DFT results

Crystal & Space group & Case & Functional & Calculated minimum direct band gap [eV] \\
\hline
ordered Hf$_{0.25}$Zr$_{0.75}$O$_2$ & Cmmm & - & PBE & 3.533 \\
ordered MoS$_{0.25}$Se$_{1.75}$ & P3m1 & -1% biaxial strain in the (0001) plane & rev-vdW-DF2 & 1.060 \\
Pb$_2$ZrSnO$_6$ & Amm2 & - & PBE0@PBE & 4.322 \\
In$_2$GaAlS$_5$O & Cm & -1.2% uniaxial strain along [010] & HSE06@PBE & 1.431 \\
LaI$_3$ & P6$_3$/m & - & HSE06 & 3.085 \\
Ca$_2$OF$_2$ & Cmmm & - & LDA & 3.148 \\
GaAlSb2 & Cm & +6.75% shear strain between [100] and [010] & HSE06@PBE & 0.850 \\
HfTi3O8 & Cmmm & +1% uniaxial strain along [100] & PBE & 2.047 \\